Calculations on an O atom (bonded to 2 In and 1 Ga; 3.33 Å from the defect) at interstitial H (charge +1; as a hydroxyl; nearest metals Zn at 2.4 Å, Zn at 2.5 Å, In at 2.6 Å, In at 2.8 Å and Ga at 3.3 Å) in amorphous InGaZnO4 (cooled at 3 K/ps) with DFT (r2SCAN) (remark: not checked against measurements; a learned potential made the glass; without the cell's charged background, about 0.2 eV higher per unit of positive charge; with the core hole its sign may differ) yield an initial-state ΔBE(O 1s) vs. the O mean in the defect-free film of 0.30 eV and an initial-state O 1s core-level binding energy shift relative to the same atom in the defect-free structure of 0.25 eV.